compound, symmetry, method, mean bond length between the Te site and its 2 nearest neighbours [Å]
SiTe2, P21/c, DFT-r2SCAN, 2.535